With r2SCAN, we obtain for Mg23La6C (space group Fm-3m, cubic) an ε2^inter(0.5 eV) of 82, an ε2^inter(0.75 eV) of 83, an ε2^inter(1 eV) of 56, an ε2^inter(1.25 eV) of 44, an ε2^inter(1.5 eV) of 34 and an ε2^inter(2 eV) of 18.